Computed values

LaY2Ni2CuSi5S (Pmmn) | r2SCAN meta-GGA | E_form -1.00 eV per atom
marcasite-type NaO2 | HSE06 hybrid DFT | calculated band gap 2.64 eV
ClFO3 (R3m, rhombohedral) | r2SCAN+rVV10 | volumetric mass density 2.16 g cm⁻³ | energy relative to competing phases 81 meV per atom | cohesion energy 2.34 eV per atom [expt.: ClFO3 (tetragonal): density 2.18 g/cm³ (at liquid air temperature, X-ray diffraction)]
Al2C3Li3Sc (Imm2, orthorhombic) | r2SCAN meta-GGA | bulk elastic modulus 123 GPa
InMoNb2O6 (Amm2, orthorhombic) | r2SCAN meta-GGA | E_form -2.20 eV per atom
Nb4CuC3Bi (P3m1) | r2SCAN meta-GGA | E_form -0.37 eV per atom
Y7Th2C3N3F6 (P3m1) | r2SCAN meta-GGA | shear modulus μ 74 GPa | Young's modulus 188 GPa
Ca2Pd3O5 (Cccm) | r2SCAN meta-GGA | lowest antisite pair formation energy 1.69 eV